Calculated properties

With r²SCAN, we obtain for the (110) LiPdH surface (P4/mmm) (9.7 Å thin film) a theoretical band gap of 0.00 eV. Calculations on a Cu dopant on a Rh site (CuRh) in L12 NbRh$_{3}$ (16.7% Cu substitution) with v2-sregTM yield a density of states within about 0.4 eV of the Fermi level of 0.549 states/eV per atom. Calculations on Ba substituting for K in RbKZnGe (Amm2) (1 in 8) with vdW-DF2 (remark: doubtful) yield a net spin moment of the cell of 0.000 μB and a largest spin moment on one atom of 0.000 μB. With SCAN+rVV10, we obtain for Pd$_{6}$AlIn (Fm-3m) a density of states within about 0.4 eV of the Fermi level of 0.719 states/eV per atom. With rMS-RPBEl, we obtain for a Sb dopant on a Ge site (SbGe) (site 4 of 4) in Si$_{5}$CGe$_{4}$ (P1) (site fraction 1/12) a density of states within about 0.4 eV of the Fermi level of 0.097 states/eV per atom. With PET-OMat-S (machine-learned potential), we obtain for a Cu dopant on an Au site (CuAu) in Ba$_{5}$Au$_{2}$Ga (Fmmm) (site fraction 1/8) a substitution energy of 1.48 eV. Calculations on the (110) face of ZnTe (zinc telluride) (F-43m) (17.1 Å thin film) with optB86b-vdW yield a theoretical smallest direct gap of 1.445 eV. Measurements on bulk ZnTe (cubic, F-43m) find a band gap of 2.26 eV (300 K). Calculations on a nanosheet of rhombohedral arsenic (2 monolayers) with r2SCAN+D3(BJ) yield an ionization energy of 5.23 eV. With GGA-PBEsol, we obtain for Fe substituting for Be in BeO (P42/mnm) (1 in 16) a net spin moment of the cell of 4 μB, a largest spin moment on one atom of 3.409 μB and a median energy of the optical transitions of 12.62 eV. With HSE, we obtain for the (311) surface of L12 FePd3 (Pm-3m) (4.6 Å film) a theoretical band gap of 0.00 eV. As measured, bulk FePd3 (Pm-3m) has a band gap of 0 eV (a metal, no gap). With r²SCAN, we obtain for a Zn dopant on a Cd site (ZnCd) (site 1 of 3) in Cd$_{6}$S$_{5}$Se (P-4m2) (site fraction 1/12) a lattice constant a of 4.161 Å, a lattice constant c of 17.64 Å, a mean distance from the doped site to its 4 nearest neighbours of 2.360 Å and a change in volume per atom of -2.135 %. Calculations on monoclinic NbWTe4 (Cm, no. 8) with PET-OMat-S (machine-learned potential) (remark: doubtful: it includes the strain energy of another functional's geometry) yield a formation energy of -0.27 eV/atom.